Q: What does r²SCAN+rVV10 give for Ga4N2PAs (space group Pmm2, no. 25) (remark: doubtful: it includes the strain energy of another functional's geometry)?
A: The heat of formation is -0.3 eV atom⁻¹.

Q: What does GGA-PBEsol give for TiMo3C2Ge2 (space group P3m1, no. 156)?
A: The heat of formation is -0.4 eV atom⁻¹.

Q: What does HSE give for Zr3Ir2CuAl3 (space group P-62m) (remark: doubtful: it includes the strain energy of another functional's geometry)?
A: The heat of formation is -0.9 eV atom⁻¹.

Q: What does HSE give for Al7P2N3Sb2 (space group R3m, no. 160)?
A: The heat of formation is -0.5 eV atom⁻¹.

Q: What does PET-MAD-S 1.6 (machine-learned potential) give for PdSr2 (space group I4/mcm, no. 140)?
A: The heat of formation is -0.4 eV atom⁻¹.

Task: estimate the optB86b-vdW result for ZnSn3Se4 (space group Amm2, no. 38) (remark: doubtful: it includes the strain energy of another functional's geometry).
Answer: heat of formation -0.4 eV atom⁻¹

Q: What does AM05 give for TaLa2NaSO5 (space group Pc, no. 7) (remark: doubtful: it includes the strain energy of another functional's geometry)?
A: The heat of formation is -2.9 eV atom⁻¹.

Q: What does SCAN give for Ga2AsSb (space group Pmn21, no. 31)?
A: The heat of formation is -0.2 eV atom⁻¹.

Task: estimate the r²SCAN+rVV10 result for MgHg4Se4Te (space group Imm2, no. 44).
Answer: heat of formation -0.4 eV atom⁻¹

Q: What does BEEF-vdW give for TiTe2S (space group P21/m, no. 11)?
A: The heat of formation is -0.6 eV atom⁻¹.

Task: estimate the HSE result for CuMgP (space group P63mc, no. 186) (remark: doubtful: it includes the strain energy of another functional's geometry).
Answer: heat of formation -0.5 eV atom⁻¹

Q: What does r²SCAN-L give for tantalum diboride (space group R-3m, no. 166)?
A: The heat of formation is -0.3 eV atom⁻¹.
In the lab, TaB2 (hexagonal, P6/mmm) shows a formation enthalpy of -52 kcal/mol.

Task: estimate the WC result for Sn5Ge4Si3 (space group P3m1, no. 156) (remark: doubtful: it includes the strain energy of another functional's geometry).
Answer: heat of formation 0.1 eV atom⁻¹

Task: estimate the r²SCAN+D3(BJ) result for In2HfN2 (space group Pm, no. 6).
Answer: heat of formation -0.6 eV atom⁻¹

Task: estimate the LDA result for HfAuLi2 (space group F-43m).
Answer: heat of formation -0.2 eV atom⁻¹

Task: estimate the MACE-MPA-0 (machine-learned potential) result for BiSb3Se4Te2 (space group Cm, no. 8) (remark: doubtful: it includes the strain energy of another functional's geometry).
Answer: heat of formation -0.3 eV atom⁻¹

Task: estimate the r²SCAN result for In9MoNb2 (space group Fmmm, no. 69).
Answer: heat of formation 0.1 eV atom⁻¹

Q: What does r²SCAN+D3(BJ)-ATM+SOC give for SnGe3S8 (space group C2/m, no. 12)?
A: The heat of formation is -0.4 eV atom⁻¹.

Q: What does AM05 give for RbKNaTiOF5 (space group Imm2)?
A: The heat of formation is -3.1 eV atom⁻¹.

Q: What does GGA-PBEsol give for GaIn2BP4 (space group Pmm2, no. 25)?
A: The heat of formation is -0.1 eV atom⁻¹.

Q: What does GGA-PBEsol give for Ca4IrRh3Ag2 (space group Cm)?
A: The heat of formation is -0.3 eV atom⁻¹.

Q: What does revTPSS give for In5P4As (space group Imm2, no. 44) (remark: doubtful: it includes the strain energy of another functional's geometry)?
A: The heat of formation is -0.2 eV atom⁻¹.

Task: estimate the r²SCAN result for AlZn3Rh4 (space group I4/mmm, no. 139).
Answer: heat of formation -0.7 eV atom⁻¹

Q: What does HSE give for PtNb (space group P4/mmm, no. 123)?
A: The heat of formation is -0.8 eV atom⁻¹.

Q: What does HSE give for Ni2ZrMg (space group P4/mmm, no. 123)?
A: The heat of formation is -0.3 eV atom⁻¹.

Task: estimate the r²SCAN result for AlGaZr (space group Pmma, no. 51).
Answer: heat of formation -0.5 eV atom⁻¹

Q: What does r²SCAN give for Zr2W2S7Se (space group P3m1, no. 156) (remark: doubtful: it includes the strain energy of another functional's geometry)?
A: The heat of formation is -1.1 eV atom⁻¹.

Q: What does GGA-PBEsol give for AgLuLi (space group P-62m, no. 189)?
A: The heat of formation is -0.2 eV atom⁻¹.

Q: What does r²SCAN+SOC give for Cd4Se3Te (space group Cmmm)?
A: The heat of formation is -0.6 eV atom⁻¹.

Q: What does SevenNet-l3i5 (machine-learned potential) give for CaSiO2S (space group P4mm, no. 99)?
A: The heat of formation is -2.2 eV atom⁻¹.

Q: What does PET-MAD-S 1.6+D3(BJ) (machine-learned potential) give for HgNaFrS2 (space group I-4m2, no. 119)?
A: The heat of formation is -1.0 eV atom⁻¹.

Q: What does optB86b-vdW give for Ga6SbAs5 (space group Cm) (remark: doubtful: it includes the strain energy of another functional's geometry)?
A: The heat of formation is -0.1 eV atom⁻¹.